DFT results

Within r2SCAN, Na3LaTa4O12 [#204] is found to have an electrical resistivity of a square nanowire 8 nm wide at 300 K (r2SCAN) of 42.6 micro-ohm cm. DyCuZnGa2 [#107] was studied in r2SCAN, where its electrical resistivity of a square nanowire 8 nm wide at 300 K (r2SCAN) equals 28.0 micro-ohm cm. Within r2SCAN, Y2Cu3Ga5 [#99] is found to have an electrical resistivity of a square nanowire 8 nm wide at 300 K (r2SCAN) of 28.0 micro-ohm cm. Within r2SCAN, LaNiGa2 [#63] is found to have an electrical resistivity of a square nanowire 8 nm wide at 300 K (r2SCAN) of 52.8 micro-ohm cm. HfNb6Mo5 [P4/mmm] was studied in r2SCAN, where its electrical resistivity of a square nanowire 8 nm wide at 300 K (r2SCAN) equals 25.3 micro-ohm cm. Within r2SCAN, LaNi2CuZn2 [#65] is found to have an electrical resistivity of a square nanowire 8 nm wide at 300 K (r2SCAN) of 22.1 micro-ohm cm. Within r2SCAN, Y3GeSe2 [#71] is found to have an electrical resistivity of a square nanowire 8 nm wide at 300 K (r2SCAN) of 32.9 micro-ohm cm. Nb3Mo2Tc3 [#47] was studied in r2SCAN, where its electrical resistivity of a square nanowire 8 nm wide at 300 K (r2SCAN) equals 18.4 micro-ohm cm. Within r2SCAN, Ti3CN2 [#71] is found to have an electrical resistivity of a square nanowire 8 nm wide at 300 K (r2SCAN) of 18.9 micro-ohm cm. C14 Laves phase DyRe2 was studied in r2SCAN, where its electrical resistivity of a square nanowire 8 nm wide at 300 K (r2SCAN) equals 50.7 micro-ohm cm. cubic zirconium nitride was studied in r2SCAN, where its electrical resistivity of a square nanowire 8 nm wide at 300 K (r2SCAN) equals 20.6 micro-ohm cm. In7SnO12 [#148] was studied in r2SCAN, where its electrical resistivity of a square nanowire 8 nm wide at 300 K (r2SCAN) equals 73.1 micro-ohm cm. Within r2SCAN, LiCa2C12As [#164] is found to have an electrical resistivity of a square nanowire 8 nm wide at 300 K (r2SCAN) of 14.3 micro-ohm cm. CaMg [#221] was studied in r2SCAN, where its electrical resistivity of a square nanowire 8 nm wide at 300 K (r2SCAN) equals 16.8 micro-ohm cm and its weight resistivity due to phonon scattering (T = 300 K) equals 14.5 μΩ cm g/cm³. Within r2SCAN, PtSi2 [#225] is found to have an electrical resistivity of a square nanowire 8 nm wide at 300 K (r2SCAN) of 38.5 micro-ohm cm. TbCoGeH2 [#194] was studied in r2SCAN, where its electrical resistivity of a square nanowire 8 nm wide at 300 K (r2SCAN) equals 45.6 micro-ohm cm.